Calculations on monoclinic Cu2CdZnO4 (Pm, #6) with r2SCAN+D4 yield a DOS within ~0.2 eV of E_F of 0.766 states/eV per atom. With r²SCAN, we obtain for orthorhombic InAlAs2 (Pmn2_1, #31) a V/N of 25 Å^3/atom.